Computed values

r²SCAN gives Co2NiW (Ama2) a largest atomic magnetic moment of 1.26 μB, a magnetic polarization J of 0.00 T, an absolute spin polarisation at the Fermi level of 0.0 % and an energetic preference for ferromagnetism over the lowest-lying alternative ordering of -62 meV per magnetic atom. optB86b-vdW gives F4HgPb (Pmc21) a theoretical density of 9.20 g/cm3 and a ΔE vs. competing phases of -7 meV per atom.